Computed values

Compound & Symmetry & System & Functional & Remark & ¹⁷O A-tensor eigenvalue of smallest magnitude [MHz] & Principal component of A(¹⁷O) with the second-largest magnitude [MHz] & ¹⁷O HFC principal value Aii (greatest in magnitude) [MHz] & A_iso^core(¹⁷O) [MHz] \\
\hline
alpha-Al2O3 & - & Ca-on-Al substitution next to a Hf-on-Al substitution, charge +2, spin 1, about C1 symmetry, nucleus: O with 3 Al at 1.86 to 1.93 Å and 1 Ca at 2.14 Å, 2.14 Å from the atom with the most spin & DFT-HSE06 & - & 0.07 & 0.27 & -98.9 & 27.5 \\
o-HfO2 & Pca21 & O interstitial next to an O interstitial, charge +1, spin 1/2, about C1 symmetry, nucleus: O with 1 O at 1.32 Å and 2 Hf at 2.15 to 2.18 Å, part of the defect and with the most spin & DFT-HSE06 & this charge is never the stable one; the electron may be partly the host's own & 45.3 & 47.5 & -238 & 79.7 \\
HfZrO4 & Pc & Al on Hf's site next to F on O's site, polar orthorhombic phase, Hf and Zr in alternate (001) planes, charge +1, spin 1/2, on the O site with 2 Hf and 1 Zr at a mean 2.11 Å, about C1 symmetry, nucleus: O with 2 Hf at 2.01 to 2.20 Å and 1 Zr at 2.16 Å, 2.72 Å from the atom with the most spin & DFT-HSE06 & a lower, rearranged state exists & 0.19 & 0.27 & -17.0 & 4.62 \\
α-quartz SiO2 & P3221 & Zr on Si's site next to interstitial Na, charge 0, spin 1/2, about C1 symmetry, nucleus: O with 1 Si at 1.58 Å and 1 Zr at 1.98 Å, 1.98 Å from the atom with the most spin & DFT-HSE06 & this charge is never the stable one & -1.56 & 6.11 & 7.68 & 1.29 \\
HfSiO4 & I41/amd & Fe on Hf's site, charge -1, spin 5/2, about D2d symmetry, nucleus: O with 1 Si at 1.63 Å and 2 Hf at 2.12 to 2.27 Å, 4.49 Å from the atom with the most spin, mean of 4 alike & DFT-HSE06 & - & -0.15 & -0.18 & -0.91 & 0.12 \\
AlN & - & O-on-N substitution next to a Zr-on-Al substitution, charge -1, spin 1/2, about Cs symmetry, nucleus: O with 3 Al at 1.78 to 1.96 Å and 1 Zr at 2.11 Å, part of the defect, 2.11 Å from the atom with the most spin & DFT-HSE06 & - & 2.53 & 6.26 & 8.80 & -0.12 \\
monoclinic ZrO2 & - & N-on-O substitution next to a Nb-on-Zr substitution, charge -1, spin 1/2, on the O site with 4 Zr at a mean 2.21 Å, about C1 symmetry, nucleus: O with 2 Zr at 2.03 to 2.07 Å and 1 Nb at 2.12 Å, 2.12 Å from the atom with the most spin & DFT-HSE06 & - & -2.24 & 4.15 & 5.31 & 0.19 \\
rutile GeO2 & P42/mnm & Cu on Ge's site, charge 0, spin 3/2, about Cs symmetry, nucleus: O with 2 Ge at 1.85 Å and 1 Cu at 1.95 Å, 1.95 Å from the atom with the most spin, mean of 2 alike & DFT-HSE06 & - & -20.1 & -22.1 & -42.6 & 6.13 \\
MgO & - & B-on-Mg substitution next to a Ga-on-Mg substitution, charge +1, spin 1/2, about Cs symmetry, nucleus: O with 1 B at 1.53 Å and 5 Mg at 2.09 to 2.39 Å, 1.53 Å from the atom with the most spin & DFT-HSE06 & this charge is never the stable one & -57.9 & -58.4 & -76.6 & 2.89 \\
bixbyite Y2O3 & - & Fe-on-Y substitution, charge +1, spin 2, on the Y site with 6 O at a mean 2.28 Å, about Ci symmetry, nucleus: O with 1 Fe at 1.94 Å and 3 Y at 2.37 to 2.43 Å, 1.94 Å from the atom with the most spin, mean of 2 alike & DFT-HSE06 & - & 3.25 & -6.89 & -9.35 & -0.15 \\
ZnO & - & Li-on-Zn substitution next to a Mg-on-Zn substitution, charge 0, spin 1/2, about Cs symmetry, nucleus: O with 1 Li at 1.88 Å and 3 Zn at 1.94 to 1.95 Å, 3.41 Å from the atom with the most spin, mean of 2 alike & DFT-HSE06 & - & 1.03 & 1.05 & -8.43 & 2.60 \\
β-Ga2O3 & - & Ca-on-Ga substitution next to the H interstitial, charge +1, spin 1/2, on the Ga site with 6 O at a mean 2.00 Å, about C1 symmetry, nucleus: O with 3 Ga at 1.86 to 1.95 Å, 2.77 Å from the atom with the most spin & DFT-HSE06 & - & -0.06 & -0.34 & -21.2 & 5.56 \\
monoclinic InGaZnO4 & P2/m & Co-on-Ga substitution, Ga and Zn ordered in rows, charge -1, spin 3/2, about Cs symmetry, nucleus: O with 1 Co at 2.02 Å and 3 In at 2.16 to 2.19 Å, 2.02 Å from the atom with the most spin & DFT-HSE06 & - & -12.5 & -12.7 & -18.8 & 1.65 \\